Relaxed structures from a DFT study of these cases:
- an In vacancy with added H near the interface of amorphous HfO2 on amorphous In2O3
- an In vacancy near the interface of amorphous HfO2 on amorphous In2O3

They can include metastable forms and reference structures, such as a clean host or a free molecule. Learned potentials proposed many of the starting structures, and made any amorphous part.

A periodic cell (HHf40In51O158, charge +3, net moment 1 μB), relaxed in r2SCAN:
250
Lattice="11 0 0 0 11 0 0 0 26.2338" pbc="T T T"
O 10.886 9.504 0.012
Hf 7.726 8.163 0.209
Hf 5.595 5.471 0.297
O 9.528 7.155 0.255
O 5.842 9.476 0.26
O 10.982 4.601 0.455
O 3.906 6.441 0.53
In 9.837 0.248 0.601
O 1.09 0.835 0.562
In 1.819 5.707 0.572
O 7.739 0.894 0.733
O 2.736 3.688 0.99
O 2.81 9.671 1.113
In 5.748 0.342 1.388
In 0.79 2.907 1.388
In 4.33 8.284 1.391
O 3.808 1.279 1.592
O 6.532 7.204 1.642
O 8.693 9.364 1.656
O 9.942 1.992 1.865
In 10.758 8.345 1.879
In 7.955 2.842 2.001
O 5.608 4.604 2.076
O 1.538 7.256 2.096
In 2.165 0.154 2.438
O 6.129 2.024 2.636
In 4.223 3.072 2.683
O 1.05 4.766 2.917
O 8.246 4.651 3.141
O 0.251 10.186 3.085
O 5.688 10.165 3.25
O 1.412 1.957 3.283
In 7.54 9.151 3.326
In 6.439 5.974 3.418
O 4.323 7.456 3.387
In 10.178 5.349 3.563
O 10 7.456 3.688
In 2.41 6.43 3.784
In 10.353 1.402 3.884
O 8.313 1.901 4.035
O 3.546 4.492 4.181
In 6.416 0.919 4.525
O 7.144 7.568 4.521
O 2.787 10.523 4.464
O 4.416 1.969 4.638
In 1.605 3.602 4.649
O 10.453 3.413 4.786
In 4.325 9.002 4.845
In 0.902 9.584 5.023
O 7.951 10.353 4.986
In 8.285 3.639 5.279
O 6.404 4.982 5.344
O 2.336 8.026 5.309
O 1.349 5.583 5.589
In 8.99 7.544 5.603
O 10.834 0.483 5.681
O 9.255 5.51 5.666
In 4.821 3.666 5.816
In 3.292 0.857 6.07
O 6.774 2.41 6.149
O 5.224 10.673 6.191
O 1.969 2.587 6.433
O 10.452 8.867 6.445
In 9.128 10.579 6.63
O 4.716 7.863 6.674
In 10.809 4.941 6.965
In 6.125 6.278 7.013
In 2.695 6.672 7.002
O 7.614 7.855 7.172
O 4.262 5.146 7.281
In 0.448 1.635 7.504
O 4.306 2.245 7.514
O 2.036 10.874 7.508
O 9.825 3.117 7.567
In 6.163 1.323 7.775
In 5.909 9.306 7.782
O 1.593 4.974 8.185
O 7.603 10.769 8.151
O 10.334 0.078 8.336
O 10.121 6.39 8.336
In 3.04 3.588 8.52
In 0.492 9.22 8.47
O 7.288 5.203 8.587
O 1.792 7.638 8.604
In 8.323 7.168 9.074
O 4.976 10.883 9.081
O 6.205 7.941 9.3
In 2.828 0.329 9.435
O 1.595 2.14 9.377
In 8.841 3.581 9.38
O 6.76 2.391 9.5
O 9.687 8.828 9.642
In 0.742 6.083 9.738
In 8.979 10.868 9.93
In 6.067 4.442 10.115
O 1.506 9.977 10.232
O 4.105 3.966 10.256
O 10.456 4.493 10.307
O 9.504 1.805 10.638
In 5.665 1.019 10.724
In 0.483 2.864 11.124
O 7.979 7.075 11.202
O 3.637 7.273 11.155
O 3.707 0.939 11.252
O 7.818 4.106 11.282
In 5.711 7.763 11.251
O 0.484 7.282 11.513
O 1.701 4.784 11.565
In 2.17 8.608 11.579
In 9.59 8.261 11.747
O 5.771 5.735 11.785
O 8.421 10.005 11.755
In 3.675 5.319 11.986
O 6.747 1.048 12.39
In 8.351 2.435 12.401
In 0.131 5.494 12.816
In 7.752 5.639 12.775
O 1.276 2.023 12.919
In 3.321 2.066 12.901
O 10.139 3.604 12.921
O 0.592 10.02 12.967
O 4.474 3.679 13.148
O 5.691 8.759 13.067
O 2.97 9.072 13.44
O 10.578 9.313 13.429
In 7.146 10.203 13.394
O 9.552 6.755 13.471
O 9.314 1.449 14.066
O 7.195 3.35 14.108
H 9.665 0.557 14.211
O 3.964 6.098 14.161
O 3.741 0.91 14.522
O 1.049 4.59 14.5
Hf 0.134 2.678 14.589
O 6.803 5.897 14.598
In 2.084 10.541 14.634
Hf 4.333 8.116 14.662
Hf 5.417 4.277 14.826
O 8.411 9.08 14.809
O 1.022 7.193 14.886
O 6.868 0.361 15.178
O 0.484 0.628 15.276
Hf 10.067 7.993 15.272
O 1.085 8.543 15.516
Hf 2.457 5.54 15.599
Hf 7.891 2.221 15.684
O 9.552 3.564 15.674
O 5.927 8.356 15.777
O 3.492 3.841 15.85
O 3.603 9.793 16.032
Hf 4.838 0.608 16.21
O 5.84 2.625 16.241
O 9.159 6.482 16.297
O 3.303 7.266 16.332
Hf 7.008 6.859 16.441
O 9.107 0.827 16.618
O 0.847 2.624 16.611
Hf 8.011 10.116 16.588
O 5.591 5.362 16.698
O 9.974 9.292 16.888
Hf 9.311 4.691 17.319
Hf 0.101 0.868 17.364
O 1.799 5.131 17.435
Hf 2.307 8.605 17.436
O 6.158 10.695 17.484
O 3.589 1.188 17.607
O 7.948 3.198 17.551
Hf 2.522 3.157 17.685
O 7.676 8.378 17.701
O 1.412 10.395 17.826
Hf 6.177 4.021 18.038
O 0.686 7.534 18.114
O 7.576 5.632 18.23
O 4.354 3.45 18.561
O 10.588 4.497 18.77
O 8.451 10.354 18.81
O 1.466 1.694 18.929
Hf 9.995 8.635 18.885
O 10.04 1.613 19.029
O 3.175 9.07 19.186
Hf 6.524 9.668 19.158
Hf 2.898 0.192 19.412
Hf 1.194 5.863 19.379
O 5.788 7.846 19.389
O 3.13 6.291 19.61
O 2.091 3.912 19.656
O 9.01 7.245 19.872
O 4.93 10.746 19.917
Hf 0.195 2.965 20.143
O 6.083 4.496 20.091
Hf 7.115 6.421 20.225
O 10.498 9.962 20.27
Hf 8.916 0.625 20.412
Hf 4.059 3.688 20.543
O 7.18 1.815 20.583
O 0.442 7.489 20.606
Hf 4.013 7.68 20.555
O 3.629 1.718 20.779
O 7.162 10.25 21.058
O 0.258 4.95 21.18
O 1.919 10.763 21.201
O 9.551 2.518 21.341
O 8.414 5.149 21.261
O 5.461 6.671 21.528
Hf 5.615 0.791 21.551
Hf 7.437 3.502 21.829
Hf 9.872 6.553 21.843
Hf 0.835 9.126 21.764
O 1.065 2.491 21.988
O 3.177 4.747 21.989
O 7.791 7.599 21.987
O 5.347 2.864 22.144
O 2.747 8.083 22.053
O 9.299 0.151 22.358
O 9.997 8.548 22.641
O 4.238 10.931 22.725
Hf 2.459 1.086 22.829
Hf 8.04 9.578 22.884
Hf 1.3 4.466 23.026
O 6.452 4.796 23.187
O 0.638 6.486 23.198
Hf 10.218 1.804 23.278
Hf 6.493 6.813 23.394
O 6.768 0.341 23.499
O 8.195 2.79 23.507
Hf 4.431 4.411 23.615
O 6.163 8.845 23.637
O 0.797 0.6 23.799
O 2.98 2.836 23.814
O 1.152 9.047 23.836
O 9.2 6.293 23.884
O 10.746 3.671 24.02
O 4.566 6.441 23.99
Hf 2.621 7.318 24.021
O 2.486 5.239 24.513
Hf 5.027 10.313 24.529
Hf 10.472 7.885 24.684
O 8.589 9.036 24.799
O 3.135 0.44 24.859
O 3.532 8.917 24.916
O 9.35 1.131 25.006
Hf 7.426 1.788 25.091
In 9.412 4.781 25.345
O 6.909 6.569 25.42
O 4.994 3.87 25.493
O 5.49 1.125 25.582
O 1.28 7.378 25.617
Hf 1.798 10.094 25.567
In 3.555 2.243 25.872
O 7.838 3.627 26.185

A periodic cell (HHf40In51O158, charge +3, net moment 1 μB), relaxed in r2SCAN:
250
Lattice="11 0 0 0 11 0 0 0 26.2338" pbc="T T T"
O 10.885 9.492 0.016
O 9.528 7.136 0.246
Hf 7.728 8.155 0.213
Hf 5.592 5.459 0.306
O 5.845 9.461 0.261
O 10.999 4.595 0.455
O 3.912 6.438 0.547
In 9.844 0.24 0.598
O 1.097 0.82 0.564
In 1.823 5.713 0.587
O 7.745 0.883 0.737
O 2.751 3.682 0.989
O 2.82 9.66 1.11
In 5.759 0.327 1.395
In 0.805 2.9 1.389
In 4.342 8.278 1.418
O 3.821 1.266 1.594
O 6.551 7.198 1.667
O 8.693 9.343 1.666
O 9.954 1.982 1.859
In 10.75 8.339 1.892
In 7.97 2.825 2.015
O 5.622 4.587 2.08
O 1.531 7.26 2.111
In 2.178 0.14 2.439
O 6.143 2.008 2.645
In 4.233 3.055 2.689
O 1.074 4.766 2.913
O 8.281 4.632 3.128
O 0.255 10.181 3.092
O 5.697 10.142 3.249
O 1.433 1.947 3.277
In 7.534 9.096 3.334
In 6.514 5.917 3.42
O 4.309 7.464 3.403
In 10.198 5.333 3.58
O 9.982 7.442 3.696
In 2.417 6.426 3.796
In 10.373 1.377 3.869
O 8.333 1.876 4.047
O 3.563 4.471 4.187
In 6.432 0.89 4.526
O 2.791 10.506 4.464
O 4.429 1.937 4.64
In 1.619 3.595 4.649
O 7.14 7.524 4.553
O 10.474 3.393 4.753
In 4.33 8.987 4.875
In 0.909 9.575 5.033
O 7.948 10.315 4.986
In 8.343 3.575 5.347
O 6.445 4.923 5.344
O 2.342 8.018 5.338
O 1.348 5.574 5.587
In 9 7.521 5.631
O 10.836 0.471 5.677
O 9.273 5.485 5.674
In 4.842 3.633 5.813
In 3.292 0.84 6.069
O 6.786 2.358 6.16
O 5.217 10.634 6.211
O 1.969 2.578 6.434
O 10.456 8.861 6.449
In 9.126 10.57 6.623
O 4.726 7.833 6.712
In 10.819 4.939 6.994
In 6.148 6.243 6.979
In 2.709 6.66 7.02
O 7.611 7.825 7.193
O 4.28 5.119 7.265
In 0.445 1.62 7.492
O 4.303 2.221 7.511
O 9.769 3.093 7.48
O 2.032 10.862 7.504
In 6.148 1.281 7.782
In 5.913 9.272 7.822
O 7.604 10.744 8.15
O 1.621 4.987 8.174
O 10.331 0.067 8.331
O 10.152 6.449 8.308
In 3.052 3.581 8.507
In 0.49 9.2 8.473
O 7.288 5.195 8.585
O 1.821 7.639 8.637
In 8.335 7.144 9.099
O 4.969 10.876 9.105
In 8.802 3.5 9.339
In 2.825 0.333 9.432
O 1.6 2.14 9.358
O 6.288 8.001 9.396
O 6.75 2.369 9.491
In 0.743 6.078 9.735
O 9.698 8.817 9.665
In 8.97 10.841 9.923
In 6.088 4.444 10.136
O 10.481 4.419 10.106
O 4.12 3.971 10.246
O 1.512 9.976 10.229
O 9.509 1.775 10.627
In 5.646 1.023 10.749
In 0.47 2.897 11.09
O 8.037 6.987 11.241
O 3.708 7.267 11.155
O 3.682 0.955 11.269
O 7.841 4.065 11.256
In 5.797 7.739 11.338
O 1.689 4.82 11.526
O 0.49 7.296 11.512
In 2.216 8.585 11.529
O 8.368 9.969 11.731
O 5.802 5.698 11.841
In 9.585 8.259 11.771
In 3.686 5.314 11.96
O 6.73 1.072 12.412
In 8.38 2.412 12.394
In 7.812 5.543 12.84
O 1.21 2.045 12.902
In 3.259 2.091 12.907
O 10.134 3.759 12.855
In 0.196 5.587 12.858
O 0.681 9.954 12.94
O 5.74 8.776 13.134
O 4.423 3.687 13.162
O 3.016 9.004 13.418
O 10.577 9.405 13.42
In 7.197 10.252 13.418
O 9.572 6.805 13.523
O 9.271 1.613 14.091
O 7.192 3.536 14.077
O 3.98 6.096 14.184
O 3.667 0.944 14.546
Hf 0.01 2.722 14.519
O 1.05 4.607 14.494
O 6.794 6.03 14.612
In 2.155 10.477 14.603
H 10.63 0.078 14.745
Hf 4.386 8.11 14.685
Hf 5.392 4.367 14.808
O 8.408 9.106 14.846
O 1.014 7.213 14.883
O 6.864 0.409 15.186
O 0.386 0.492 15.19
Hf 10.055 8.012 15.286
O 1.082 8.567 15.504
Hf 7.928 2.289 15.596
Hf 2.438 5.552 15.609
O 9.584 3.685 15.703
O 3.479 3.868 15.867
O 5.915 8.41 15.884
O 3.62 9.797 16.016
Hf 4.856 0.667 16.203
O 5.829 2.665 16.18
O 3.287 7.274 16.344
O 9.172 6.545 16.352
O 0.898 2.457 16.495
Hf 7.008 6.905 16.466
O 9.107 0.904 16.622
Hf 8.014 10.194 16.598
O 5.581 5.4 16.694
O 10.009 9.413 16.88
Hf 0.055 0.858 17.434
Hf 9.288 4.739 17.363
O 1.728 5.106 17.418
Hf 2.29 8.613 17.44
O 7.932 3.237 17.516
O 6.146 10.73 17.49
O 3.613 1.202 17.624
Hf 2.501 3.153 17.66
O 7.758 8.425 17.729
O 1.449 10.435 17.781
Hf 6.155 4.038 18.011
O 0.652 7.557 18.113
O 7.545 5.661 18.239
O 4.327 3.471 18.538
O 10.577 4.479 18.79
Hf 9.922 8.643 18.842
O 8.431 10.419 18.805
O 1.449 1.708 18.921
O 10.037 1.616 19.054
O 3.16 9.085 19.183
Hf 6.518 9.689 19.157
Hf 2.901 0.202 19.405
Hf 1.177 5.867 19.385
O 5.794 7.856 19.367
O 2.084 3.919 19.65
O 3.111 6.315 19.578
O 9.009 7.228 19.875
O 4.922 10.737 19.933
O 6.068 4.492 20.079
Hf 0.198 2.972 20.167
Hf 7.103 6.42 20.233
O 10.479 9.941 20.236
Hf 8.901 0.632 20.437
Hf 4.051 3.687 20.531
Hf 4.007 7.689 20.539
O 7.172 1.814 20.593
O 0.453 7.462 20.629
O 3.626 1.72 20.771
O 7.166 10.248 21.058
O 0.255 4.94 21.19
O 1.9 10.771 21.192
O 8.405 5.142 21.255
O 9.546 2.515 21.354
O 5.45 6.686 21.521
Hf 5.609 0.79 21.566
Hf 0.825 9.121 21.747
Hf 7.428 3.501 21.834
Hf 9.866 6.547 21.845
O 1.065 2.491 21.999
O 3.172 4.744 21.982
O 7.785 7.594 21.99
O 2.746 8.085 22.041
O 5.339 2.861 22.146
O 9.307 0.14 22.366
O 9.994 8.541 22.635
O 4.228 10.927 22.727
Hf 2.451 1.079 22.837
Hf 8.039 9.57 22.888
Hf 1.297 4.463 23.039
O 6.443 4.8 23.177
O 0.631 6.477 23.213
Hf 10.213 1.804 23.291
Hf 6.485 6.813 23.401
O 6.76 0.339 23.493
O 8.184 2.784 23.51
Hf 4.425 4.407 23.612
O 6.163 8.843 23.639
O 0.792 0.602 23.811
O 2.978 2.83 23.817
O 1.149 9.046 23.825
O 9.191 6.288 23.883
O 10.739 3.67 24.028
O 4.56 6.44 23.983
Hf 2.619 7.317 24.012
O 2.491 5.237 24.514
Hf 5.024 10.308 24.533
Hf 10.475 7.878 24.681
O 8.59 9.029 24.8
O 3.134 0.433 24.864
O 3.532 8.912 24.905
O 9.344 1.126 25.008
Hf 7.424 1.792 25.103
In 9.416 4.793 25.365
O 6.897 6.566 25.427
O 5.003 3.865 25.487
O 5.494 1.116 25.588
O 1.29 7.384 25.618
Hf 1.799 10.078 25.571
In 3.562 2.234 25.875
O 7.847 3.619 26.193

A periodic cell (HHf40In51O158, charge +3, net moment 1 μB), relaxed in r2SCAN:
250
Lattice="11 0 0 0 11 0 0 0 26.2338" pbc="T T T"
O 10.91 9.505 0.014
Hf 5.439 5.495 0.189
Hf 7.741 8.211 0.223
O 5.863 9.506 0.234
O 9.534 7.181 0.27
O 1.125 0.84 0.538
O 10.958 4.611 0.474
In 9.835 0.233 0.589
O 3.829 6.527 0.593
O 7.742 0.895 0.729
In 1.758 5.756 0.709
O 2.74 3.716 0.967
O 2.845 9.69 1.117
In 0.805 2.894 1.337
In 5.758 0.371 1.372
In 4.393 8.342 1.467
O 3.823 1.307 1.576
O 8.71 9.41 1.675
O 9.961 1.985 1.823
O 6.568 7.442 1.802
In 10.713 8.398 1.916
In 7.983 2.842 1.97
O 5.588 4.689 1.992
O 1.482 7.344 2.18
In 2.191 0.17 2.432
O 6.138 2.078 2.615
In 4.237 3.113 2.648
O 1.085 4.837 2.893
O 8.264 4.652 3.096
O 0.249 10.239 3.099
O 1.433 1.984 3.247
O 5.672 10.178 3.218
In 7.475 9.052 3.308
In 6.503 5.946 3.381
O 4.287 7.492 3.44
In 10.182 5.365 3.543
O 9.904 7.463 3.68
In 10.376 1.385 3.833
In 2.405 6.476 3.828
O 8.334 1.881 4.006
O 3.558 4.493 4.167
In 6.433 0.905 4.482
O 2.78 10.532 4.457
O 4.428 1.95 4.61
In 1.61 3.624 4.621
O 7.093 7.514 4.609
O 10.466 3.421 4.689
In 4.314 9.014 4.898
In 0.902 9.616 5.037
O 7.923 10.307 4.957
In 8.337 3.593 5.29
O 6.437 4.916 5.301
O 2.325 8.059 5.375
O 1.354 5.591 5.594
In 8.983 7.538 5.634
O 10.82 0.509 5.665
O 9.267 5.496 5.661
In 4.832 3.644 5.781
In 3.288 0.87 6.048
O 6.796 2.364 6.125
O 5.207 10.643 6.194
O 1.961 2.606 6.414
O 10.439 8.89 6.432
In 9.107 10.597 6.589
O 4.715 7.839 6.725
In 6.153 6.253 6.919
In 10.81 4.973 6.993
In 2.711 6.682 7.034
O 4.277 5.13 7.241
O 7.597 7.833 7.208
In 0.436 1.637 7.47
O 4.3 2.239 7.489
O 9.782 3.115 7.467
O 2.024 10.883 7.488
In 6.144 1.294 7.738
In 5.919 9.275 7.807
O 7.602 10.763 8.134
O 1.61 5.017 8.191
O 10.327 0.074 8.31
O 10.15 6.519 8.269
In 3.05 3.605 8.48
In 0.473 9.215 8.468
O 7.269 5.206 8.581
O 1.822 7.677 8.642
O 4.962 10.874 9.048
In 8.318 7.152 9.105
O 1.596 2.156 9.341
In 8.762 3.514 9.303
In 2.82 0.331 9.406
O 6.299 8.069 9.427
O 6.743 2.373 9.463
In 0.72 6.136 9.73
O 9.699 8.823 9.675
In 8.975 10.845 9.906
In 6.068 4.436 10.133
O 10.407 4.506 10.067
O 4.094 3.99 10.235
O 1.496 10.006 10.261
O 9.501 1.793 10.586
In 5.718 0.927 10.69
In 0.439 2.979 10.989
O 3.739 0.911 11.217
O 8.012 7.003 11.243
O 3.665 7.287 11.188
O 7.83 4.07 11.265
In 5.755 7.754 11.341
O 1.659 4.8 11.505
O 0.49 7.297 11.539
In 2.191 8.622 11.593
O 8.374 9.993 11.728
O 5.768 5.705 11.819
In 9.571 8.254 11.774
In 3.652 5.317 11.96
O 6.703 1.082 12.405
In 8.389 2.414 12.385
H 0.997 0.926 12.604
O 1.27 1.848 12.753
O 10.268 3.616 12.787
In 7.754 5.566 12.83
In 3.436 1.983 12.89
In 0.179 5.537 12.878
O 0.595 10.038 13.027
O 5.72 8.79 13.137
O 4.369 3.701 13.175
O 10.568 9.326 13.445
In 7.202 10.25 13.42
O 9.56 6.753 13.512
O 2.972 9.048 13.478
O 9.236 1.609 14.085
O 7.158 3.532 14.066
O 3.962 6.092 14.184
O 3.728 0.875 14.538
O 1.089 4.507 14.465
Hf 10.979 2.643 14.619
O 6.765 6.028 14.608
Hf 4.366 8.112 14.704
Hf 5.379 4.363 14.826
O 8.382 9.063 14.85
In 2.104 10.467 14.753
O 1.005 7.168 14.894
O 6.871 0.395 15.182
O 0.566 0.687 15.264
Hf 10.055 8.009 15.288
Hf 7.911 2.274 15.584
O 9.55 3.69 15.646
Hf 2.428 5.527 15.611
O 1.078 8.502 15.554
O 3.476 3.851 15.884
O 5.902 8.382 15.896
O 3.634 9.77 16.075
Hf 4.864 0.643 16.222
O 5.829 2.652 16.185
O 9.18 6.521 16.349
O 3.288 7.248 16.348
Hf 7.02 6.892 16.466
O 9.114 0.906 16.619
Hf 8.038 10.194 16.591
O 0.753 2.643 16.66
O 5.596 5.383 16.703
O 10.012 9.391 16.873
Hf 0.093 0.839 17.365
Hf 9.31 4.715 17.358
O 1.75 5.135 17.439
O 7.948 3.224 17.508
Hf 2.312 8.561 17.498
O 6.173 10.719 17.485
O 3.591 1.201 17.602
Hf 2.492 3.15 17.677
O 7.756 8.41 17.732
O 1.467 10.383 17.794
Hf 6.175 4.023 18.021
O 7.568 5.644 18.244
O 0.651 7.547 18.17
O 4.343 3.457 18.543
O 10.569 4.493 18.82
Hf 9.916 8.635 18.842
O 8.44 10.397 18.8
O 1.47 1.667 18.932
O 10.056 1.587 19.044
O 3.18 9.046 19.237
Hf 6.524 9.668 19.152
Hf 2.901 0.175 19.405
Hf 1.182 5.852 19.417
O 5.805 7.835 19.42
O 3.127 6.29 19.609
O 2.086 3.898 19.651
O 9.036 7.205 19.882
O 4.939 10.754 19.893
Hf 0.201 2.943 20.149
O 6.083 4.484 20.085
Hf 7.12 6.406 20.251
O 10.481 9.902 20.254
Hf 8.919 0.618 20.416
Hf 4.059 3.665 20.524
O 7.184 1.794 20.575
Hf 4.028 7.641 20.602
O 0.491 7.426 20.698
O 3.623 1.7 20.781
O 7.164 10.225 21.049
O 0.27 4.92 21.211
O 1.917 10.732 21.194
O 9.551 2.503 21.342
O 8.417 5.13 21.276
Hf 5.617 0.771 21.546
O 5.479 6.648 21.597
Hf 7.449 3.474 21.822
Hf 0.837 9.098 21.776
Hf 9.874 6.533 21.864
O 1.062 2.461 21.993
O 3.187 4.734 21.969
O 7.808 7.588 21.984
O 5.354 2.846 22.132
O 2.766 8.02 22.107
O 9.313 0.125 22.35
O 10.007 8.528 22.662
O 4.245 10.889 22.704
Hf 2.467 1.054 22.817
Hf 8.045 9.559 22.881
Hf 1.301 4.439 23.043
O 6.481 4.754 23.21
Hf 10.228 1.772 23.274
O 0.547 6.42 23.294
O 6.77 0.306 23.475
O 8.207 2.747 23.488
Hf 6.605 6.757 23.456
Hf 4.442 4.386 23.58
O 6.194 8.791 23.664
O 0.807 0.556 23.787
O 2.976 2.816 23.797
O 9.066 6.293 23.897
O 1.169 8.998 23.854
O 10.751 3.634 24.041
O 4.663 6.372 24.149
Hf 2.654 7.29 24.082
O 2.525 5.225 24.473
Hf 5.05 10.287 24.52
Hf 10.48 7.871 24.708
O 3.151 0.418 24.836
O 8.608 9.051 24.807
O 3.556 8.9 24.926
O 9.353 1.089 24.989
Hf 7.434 1.771 25.081
In 9.411 4.765 25.331
O 4.977 3.827 25.466
O 6.904 6.573 25.542
O 5.497 1.117 25.554
O 1.292 7.356 25.647
Hf 1.821 10.078 25.57
In 3.54 2.225 25.853
O 7.878 3.572 26.149

A periodic cell (HHf40In51O158, charge +3, net moment 1 μB), relaxed in r2SCAN:
250
Lattice="11 0 0 0 11 0 0 0 26.2338" pbc="T T T"
O 10.913 9.511 0.017
Hf 5.4 5.49 0.157
Hf 7.747 8.226 0.225
O 5.859 9.505 0.246
O 9.533 7.196 0.277
O 10.962 4.61 0.448
O 1.133 0.845 0.542
In 9.832 0.241 0.58
O 3.814 6.541 0.629
O 7.74 0.907 0.725
In 1.739 5.769 0.73
O 2.747 3.724 0.97
O 2.842 9.683 1.127
In 0.807 2.904 1.333
In 5.768 0.377 1.379
In 4.407 8.357 1.485
O 3.831 1.309 1.581
O 8.715 9.446 1.669
O 9.966 1.992 1.819
O 6.617 7.495 1.865
In 10.694 8.425 1.929
In 7.99 2.848 1.958
O 5.594 4.713 1.973
O 1.439 7.345 2.22
In 2.2 0.176 2.436
O 6.148 2.096 2.614
In 4.247 3.128 2.637
O 1.06 4.833 2.878
O 8.276 4.653 3.108
O 0.268 10.239 3.123
O 1.431 1.992 3.249
O 5.704 10.19 3.232
In 7.495 9.024 3.32
In 6.522 5.954 3.37
O 4.293 7.52 3.461
In 10.185 5.403 3.568
O 9.785 7.491 3.661
In 10.387 1.394 3.829
In 2.423 6.492 3.836
O 8.348 1.87 4
O 3.546 4.517 4.149
In 6.447 0.905 4.478
O 2.816 10.533 4.46
O 4.43 1.97 4.592
In 1.605 3.64 4.611
O 10.459 3.445 4.717
O 7.022 7.516 4.691
In 4.36 9.027 4.941
O 7.963 10.277 4.956
In 0.947 9.637 5.06
In 8.329 3.607 5.264
O 6.432 4.912 5.27
O 2.367 8.066 5.408
O 1.31 5.618 5.565
O 10.859 0.527 5.66
O 9.237 5.534 5.685
In 8.955 7.582 5.658
In 4.822 3.664 5.763
In 3.317 0.886 6.044
O 6.806 2.377 6.099
O 5.251 10.677 6.202
O 1.982 2.621 6.398
O 10.463 8.886 6.437
In 9.15 10.626 6.566
In 6.158 6.309 6.83
O 4.745 7.915 6.843
In 10.79 4.966 6.987
In 2.698 6.676 7.04
O 4.27 5.175 7.19
O 7.589 7.9 7.286
In 0.475 1.657 7.473
O 4.326 2.286 7.462
O 9.78 3.101 7.483
O 2.066 10.889 7.477
In 6.164 1.333 7.726
In 5.965 9.34 7.89
O 1.613 5 8.148
O 7.661 10.834 8.113
O 10.392 0.066 8.283
O 10.165 6.471 8.334
In 3.058 3.607 8.473
In 0.526 9.207 8.462
O 7.188 5.354 8.551
O 1.824 7.635 8.667
In 8.353 7.159 9.117
O 4.98 10.972 9.054
O 1.617 2.155 9.338
In 2.842 0.36 9.42
O 6.777 2.417 9.434
In 8.832 3.442 9.359
O 6.589 8.575 9.748
O 9.761 8.856 9.72
In 0.761 6.047 9.754
In 9.033 10.866 9.842
O 10.505 4.375 10.085
In 6.098 4.466 10.086
O 4.131 3.992 10.206
O 1.552 9.984 10.221
O 9.513 1.722 10.639
In 5.667 1.086 10.717
H 7.509 9.325 10.939
In 0.505 2.875 11.117
O 3.663 7.228 11.096
O 3.715 0.995 11.243
O 7.837 4.04 11.232
O 8.089 6.909 11.219
In 5.688 7.705 11.356
O 1.692 4.785 11.524
O 0.539 7.246 11.539
In 2.209 8.592 11.542
O 8.14 9.789 11.575
O 5.797 5.691 11.81
In 9.638 8.151 11.771
In 3.678 5.275 11.97
O 6.818 0.989 12.338
In 8.396 2.415 12.422
O 10.181 3.662 12.821
In 7.799 5.509 12.839
O 1.241 1.979 12.9
In 3.279 2.049 12.94
In 0.203 5.509 12.906
O 0.521 10.048 12.931
O 4.444 3.659 13.143
O 5.671 8.759 13.136
O 2.941 9.011 13.428
O 10.494 9.347 13.38
O 9.573 6.749 13.511
In 7.106 10.216 13.466
O 7.175 3.501 14.046
O 9.244 1.569 14.102
O 3.947 6.082 14.163
O 3.757 0.843 14.498
O 1.065 4.525 14.507
Hf 0.027 2.566 14.565
O 6.783 5.987 14.599
In 2.073 10.491 14.619
Hf 4.312 8.11 14.721
Hf 5.388 4.331 14.817
O 8.366 9.08 14.824
O 0.987 7.158 14.905
O 6.852 0.394 15.187
O 0.526 0.594 15.3
Hf 10.046 8.017 15.275
O 1.067 8.519 15.515
Hf 7.94 2.27 15.599
Hf 2.428 5.508 15.611
O 9.561 3.664 15.655
O 3.475 3.823 15.855
O 5.885 8.368 15.858
O 3.574 9.767 16.035
Hf 4.843 0.639 16.204
O 5.838 2.651 16.179
O 9.163 6.527 16.33
O 3.275 7.238 16.351
Hf 7.005 6.881 16.453
O 9.094 0.888 16.643
O 0.792 2.6 16.614
Hf 8.019 10.183 16.595
O 5.579 5.377 16.69
O 9.986 9.364 16.875
Hf 9.312 4.713 17.331
Hf 0.092 0.828 17.36
O 1.768 5.115 17.444
O 7.947 3.228 17.517
Hf 2.293 8.579 17.469
O 6.143 10.696 17.477
O 3.577 1.183 17.596
Hf 2.488 3.13 17.67
O 7.718 8.402 17.719
O 1.431 10.373 17.856
Hf 6.17 4.025 18.014
O 7.553 5.648 18.233
O 0.651 7.533 18.155
O 4.342 3.442 18.534
O 10.575 4.483 18.798
Hf 9.924 8.625 18.848
O 8.425 10.379 18.802
O 1.462 1.669 18.927
O 10.048 1.58 19.045
Hf 6.508 9.656 19.149
O 3.179 9.024 19.214
Hf 2.886 0.162 19.403
Hf 1.185 5.843 19.405
O 5.793 7.825 19.429
O 3.133 6.257 19.633
O 2.08 3.885 19.651
O 9.025 7.202 19.878
O 4.922 10.742 19.894
Hf 0.19 2.94 20.14
O 6.074 4.484 20.082
Hf 7.11 6.4 20.248
O 10.467 9.897 20.264
Hf 8.908 0.611 20.409
Hf 4.046 3.663 20.512
O 7.172 1.787 20.571
Hf 4.019 7.632 20.601
O 0.478 7.428 20.685
O 3.615 1.695 20.779
O 7.147 10.218 21.051
O 0.262 4.922 21.203
O 1.912 10.72 21.193
O 9.539 2.502 21.337
O 8.409 5.127 21.277
Hf 5.603 0.767 21.537
O 5.471 6.646 21.614
Hf 7.442 3.468 21.815
Hf 0.828 9.092 21.777
Hf 9.864 6.532 21.86
O 1.052 2.456 21.988
O 3.178 4.724 21.969
O 7.802 7.585 21.985
O 5.346 2.846 22.127
O 2.756 8.009 22.11
O 9.299 0.123 22.347
O 10 8.525 22.665
O 4.239 10.884 22.706
Hf 2.459 1.05 22.814
Hf 8.035 9.556 22.877
Hf 1.292 4.437 23.036
O 6.48 4.748 23.216
Hf 10.221 1.767 23.264
O 0.528 6.415 23.299
O 6.763 0.3 23.477
O 8.199 2.744 23.483
Hf 6.61 6.748 23.466
Hf 4.436 4.373 23.567
O 6.196 8.782 23.679
O 0.799 0.549 23.78
O 2.967 2.808 23.798
O 9.04 6.297 23.903
O 1.166 8.991 23.858
O 10.741 3.63 24.028
Hf 2.65 7.285 24.085
O 4.668 6.352 24.182
O 2.519 5.223 24.464
Hf 5.046 10.285 24.519
Hf 10.475 7.873 24.711
O 3.145 0.41 24.836
O 8.611 9.06 24.81
O 3.557 8.893 24.929
O 9.347 1.091 24.984
Hf 7.426 1.768 25.074
In 9.407 4.753 25.315
O 4.969 3.806 25.454
O 5.492 1.107 25.557
O 6.883 6.586 25.575
Hf 1.823 10.069 25.577
O 1.291 7.357 25.654
In 3.529 2.215 25.854
O 7.877 3.571 26.141
